First-principles data

At the r²SCAN+rVV10 level, (0001)-oriented wurtzite-type AlN between Ru(0001) electrodes at zero bias (8 cation planes thick, hcp Ru strained to fit the film, abrupt single-domain model, with 1/3 N removed for each outermost cation at its top interface, polarized away from the top interface) (remark: not checked against measurements; includes any change in the interface's reconstruction) shows an energy change from the stoichiometric interface (relative to N2 at 0 K, uncorrected) of 2.99 eV per N removed.